Within DFT (PBE), Mg2AsBr [R3m] (at 6 GPa) is found to have a change in volume of -16.90 %.
Within DFT (PBE), AlNbO4 [P-4m2] (at 4 GPa) is found to have a change in volume of -2.212 %.
tetragonal BaAl2SnO6 [P4/mmm] (8 GPa) was studied in DFT (PBEsol), where its change in volume equals -4.091 %.
Within DFT-LDA, tetragonal CdAuSb [P4/nmm] (2 GPa) is found to have a change in volume of -2.510 %.
tetragonal Mn3CoCu2Al6 [P4/mmm] (20 GPa) was studied in DFT (PBEsol), where its change in volume equals -10.40 %.
tetragonal SrSnPb2 [P4/mmm] (0.5 GPa) was studied in r2SCAN meta-GGA, where its change in volume equals -1.217 %.
Within DFT (PBEsol), rhombohedral CaY2CrO6 [R-3] (12 GPa) is found to have a change in volume of -8.264 %.
CaAl2HfO6 [R32] (at 3 GPa) was studied in DFT (PBEsol), where its change in volume equals -1.483 %.
Within PBE+D3(BJ), Bi2Sr2CaCu2O8 [I4/mmm] (at 4.5 GPa) is found to have a change in volume of -4.447 %.
Y2Ti2O5S2 [I4/mmm] (at 4 GPa) was studied in DFT (PBEsol), where its change in volume equals -2.529 %.
hexagonal BaSrZr2S6 [P-6m2] (1 GPa) was studied in DFT (PBE), where its change in volume equals -2.235 %.
Within PBE+D3(BJ), hexagonal AlB3N4 [P-6m2] (6 GPa) is found to have a change in volume of -12.25 %.
CuIn [R-3m] (at 10 GPa) was studied in DFT (PBE), where its change in volume equals -10.80 %.
Within DFT (PBE), wurtzite BeS [P63mc] (at 10 GPa) is found to have a change in volume of -8.636 %.
Within DFT (PBEsol), β-Si3N4 (9 GPa) is found to have a change in volume of -3.419 %.
rhombohedral Hf5Al2C3 [R-3m] (8 GPa) was studied in DFT (PBE), where its change in volume equals -4.745 %.
tetragonal HfSnO4 [I41/a] (8 GPa) was studied in r2SCAN meta-GGA, where its change in volume equals -3.608 %.
Within DFT (PBE), rhombohedral SrGeO3 [R32] (15 GPa) is found to have a change in volume of -9.524 %.
Within DFT (PBEsol), tetragonal CaSrZr2O6 [P4/mmm] (20 GPa) is found to have a change in volume of -9.347 %.
rhombohedral HfZrC2 [R-3m] (2.5 GPa) was studied in DFT (PBE), where its change in volume equals -1.055 %.
trigonal LaScO3 [P3m1] (4 GPa) was studied in r2SCAN meta-GGA, where its change in volume equals -3.034 %.
tetragonal Sn5MgO6 [P4mm] (8 GPa) was studied in r²SCAN+D3(BJ), where its change in volume equals -14.78 %.
tetragonal CdPbO2 [P4mm] (6 GPa) was studied in rev-vdW-DF2, where its change in volume equals -13.08 %.
Within DFT (PBEsol), HfTiN2 [P4/mmm] (at 10 GPa) is found to have a change in volume of -3.170 %.
rhombohedral KLiNb2O6 [R32] (12 GPa) was studied in DFT (PBEsol), where its change in volume equals -7.368 %.
Within DFT-LDA, tetragonal Pb5S4Se [I4/mmm] (4.5 GPa) is found to have a change in volume of -6.176 %.
Within DFT (PBEsol), MoSi2-type Au2Al [I4/mmm] (at 16 GPa) is found to have a change in volume of -7.991 %.
tetragonal CaSnZnO3 [P4mm] (1 GPa) was studied in rev-vdW-DF2, where its change in volume equals -2.898 %.
Within DFT (PBEsol), monoclinic GeAs2S2Te2 [Cm] (2 GPa) is found to have a change in volume of -6.369 %.
tetragonal CsPb2Cl5 [I4/mcm] (1 GPa) was studied in DFT (PBEsol), where its change in volume equals -5.330 %.
Within r2SCAN meta-GGA, tetragonal WMoO6 [P4/mmm] (3 GPa) is found to have a change in volume of -1.194 %.
trigonal ScGe2InTe5 [P3m1] (1 GPa) was studied in rev-vdW-DF2, where its change in volume equals -2.710 %.